Calculated properties

[PBEsol + Boltzmann transport] TiB (space group Pnma) (remark: the same calculation in r2SCAN missed its lab check): electron mean free path in the a direction at 295 K, as the ρλ product over the electron-phonon resistivity = 7.65 nm, EMFP at 295 K, ∥ b (ρλ product / phonon-limited resistivity) = 6.41 nm, c-axis electron mean free path at 295 K, ρλ/ρ_ph = 7.48 nm, current-weighted electron MFP along a at 295 K = 7.72 nm, λ_e along b (current-weighted, T = 295 K) = 7.22 nm, c-axis electron mean free path at 295 K (current-weighted average) = 7.71 nm
[transition-state theory on r2SCAN+rVV10] amorphous sp²-bonded BN, reaction B-N + NH3 → B-NH2 + H-N of one molecule with one B-N bond, at one 1.47 Å bond picked as typical, with the attacked B bonded to 3 N, and the leaving N to 3 B at angles of 110° and 122° to the bond (remark: not checked against measurements; the glass is a bond-switching model; other bonds change too; includes the molecule's move from another atom, where it may react more easily; the attacked bond doesn't fully break; no tunnelling or back reaction): log10 of the attempt frequency in s⁻¹ at 25 °C, including the zero-point energy factor = 15.7, log10 of the first-order rate constant in s⁻¹ at 400 °C for a molecule adjacent to the bond = -2.7, log10 of the attempt frequency in s⁻¹ at 400 °C, including the zero-point energy factor = 14.2, log10 of the first-order rate constant in s⁻¹ at 900 °C for a molecule adjacent to the bond = 4.1, log10 of the attempt frequency in s⁻¹ at 900 °C, including the zero-point energy factor = 13.7
[B2GP-PLYP-D3(BJ)//ωB97X-D3(BJ)] gas-phase dissociative electron attachment e⁻ + SnH(OMe)3 → SnH(OMe)2 + OCH3⁻ (remark: not checked against measurements): thermochemical reaction threshold ΔE(0 K) = 1.78 eV
[ωB97M-V//ωB97X-D3(BJ)] ligand-exchange pathway from Rh(CH2CHCH2)(CO)2 + SiH2Cl2 to RhCl(CO)2 + SiH2ClCH2CHCH2 in the gas phase (remark: not checked against measurements): 298 K enthalpy of the transition structure for elementary step 1 of 2 on the singlet PES relative to infinitely separated reactants = 80.0 kJ/mol
[transition-state theory on optB88-vdW//r2SCAN+rVV10] bare Cu(111), reaction Hf(OiPr)4 → C12H27HfO4* + H* (by C-H scission; Hf(OiPr)4 = tetraisopropoxohafnium) at a full inhibitor layer of acetylacetone (enol) (bound by Hacac → C5H7O2* + ½ H2; 2.7 per nm²), 1.48 nm² cell, gas at 10 Pa (remark: not checked against measurements; a product has no bond to the surface, and might desorb; an unconfirmed saddle; the inhibitors move aside, over an unknown barrier; with estimated vibrations): base-10 logarithm of the per-site net rate in s⁻¹ at 150 °C, assuming no competing reactions = -0.7, base-10 logarithm of the per-site net rate in s⁻¹ at 250 °C, assuming no competing reactions = -1.4, base-10 logarithm of the per-site net rate in s⁻¹ at 350 °C, assuming no competing reactions = -1.8
[harmonic transition-state theory on RPBE//rev-vdW-DF2] reaction Cu(hfac)(vtms)* + H* → Cu(vtms)* + Hhfac* on Al-terminated θ-CuAl2(001), Hhfac: hexafluoroacetylacetone (enol), hfac: hexafluoroacetylacetonate, vtms: vinyltrimethylsilane, SiC5H12 (remark: only an estimate, as no saddle converged): log10 of the forward rate coefficient in s⁻¹ per surface site at 200 °C, for unit coverages of the reactants = 3.0, log10 of the forward rate coefficient in s⁻¹ per surface site at 300 °C, for unit coverages of the reactants = 4.8, log10 of the forward rate coefficient in s⁻¹ per surface site at 400 °C, for unit coverages of the reactants = 6.0, log₁₀(k_−1/s⁻¹), reverse step, per site with θ = 1 for each reacting adsorbate, T = 300 °C = 2.3
[r2SCAN+rVV10] amorphous SiO2 with 4.1 OH per nm², reaction C2H3O2* + H2O → AcOH + OH* at a full inhibitor layer of acetic acid (bound by AcOH + OH* → C2H3O2* + H2O; 3.4 per nm²), 1.45 nm² cell (remark: one patch of a glass that a learned potential made; the slab has a lower form): bond distance of the new O-Si bond in the final state = 1.62 Å
[r2SCAN-D4//ωB97X-D3(BJ)] HfCl3⁻ + NH3 channel of dissociative attachment to HfCl3(NH3) in the gas phase (remark: not checked against measurements): thermochemical reaction threshold ΔE(0 K) = -0.10 eV
[HSE06-D3(BJ)//r2SCAN+rVV10 with a ωB97M-V cluster correction] Si(100)-(2×1), with one H on each dimer atom, reaction Si-H* + MoO2Cl2 → Si-(MoO2Cl2·H)*, 1.18 nm² cell (remark: r2SCAN+rVV10 missed its lab check on barriers): transition-state level, with the zero of energy at the separated reactants = 0.31 eV
[optB88-vdW//rev-vdW-DF2] an adlayer of NO on Si-terminated TaSi2(10-12), 1.53 nm² cell (remark: not checked against measurements; the surface itself rearranges): average binding energy per adsorbate at 0.7 per nm², with negative meaning bound = -3.00 eV, average binding energy per adsorbate at 2.6 per nm², with negative meaning bound = -2.83 eV, average binding energy per adsorbate at 3.9 per nm², with negative meaning bound = -2.71 eV, average binding energy per adsorbate at 7.9 per nm², with negative meaning bound = -2.47 eV
[transition-state theory on HSE06-D3(BJ)//r2SCAN+rVV10] H/Ge(111), reaction GeH3(g) + H* → GeH4(g) (abstraction by a radical) at a surface Ge atom, surface cell area 1.25 nm² (remark: r2SCAN+rVV10 missed its lab check on barriers): lg(r/s⁻¹) per free surface site, gas → TS, 1 Torr, 300 °C = 4.0, lg(r/s⁻¹) per free surface site, gas → TS, 1 Torr, 400 °C = 4.1, lg(r/s⁻¹) per free surface site, gas → TS, 1 Torr, 500 °C = 4.1, log10[k(300 °C)/s⁻¹], starting from the adsorbed state = 11.7, log10[k(400 °C)/s⁻¹], starting from the adsorbed state = 11.9, log10[k(500 °C)/s⁻¹], starting from the adsorbed state = 12.1
[rev-vdW-DF2//r2SCAN+rVV10] amorphous HfO2 with 6.7 OH per nm², reaction O-H* + HfCp(NMe2)3 → O-Hf(C5H5)(NMe2)2* + HNMe2 (HfCp(NMe2)3 = (cyclopentadienyl)tris(dimethylamido)hafnium) at a full inhibitor layer of bis(dimethylamino)dimethylsilane (bound by SiMe2(NMe2)2 + H* → SiC4H12N* + C2H7N; 1.7 per nm²), less one molecule per cell,, 1.19 nm² cell (remark: not checked against measurements; one patch of a glass that a learned potential made): energy of the adsorbed products relative to the separated reactants = -1.12 eV, reaction energy between isolated reactants and isolated products = -0.97 eV